{"formula": "ordered Ga1.5Al0.5O3", "sg": "P-1", "xc": "r2SCAN meta-GGA", "formation enthalpy [eV/atom]": -2.39}
{"formula": "potassium tetrafluorocobaltate(II) (K2CoF4)", "sg": "C2/m", "xc": "r2SCAN+U", "formation enthalpy [eV/atom]": -2.77}
{"formula": "CsK2Yb(PO4)2", "sg": "P-3m1", "xc": "r2SCAN meta-GGA", "formation enthalpy [eV/atom]": -2.74}
{"formula": "barium gallate (BaGa2O4)", "sg": "Ama2", "xc": "r2SCAN meta-GGA", "formation enthalpy [eV/atom]": -2.44}
{"formula": "ordered BiTe0.5S2.5", "sg": "Cmcm", "xc": "r2SCAN+rVV10", "formation enthalpy [eV/atom]": -0.16}
{"formula": "NaAg3O2", "sg": "Ibam", "xc": "r2SCAN meta-GGA", "formation enthalpy [eV/atom]": -0.57}
{"formula": "Ba3FeSbO7", "sg": "I4mm", "xc": "r2SCAN+U", "formation enthalpy [eV/atom]": -2.50}
{"formula": "ordered Sr0.5Ca0.5O", "sg": "I4_1/amd", "xc": "r2SCAN meta-GGA", "formation enthalpy [eV/atom]": -3.06}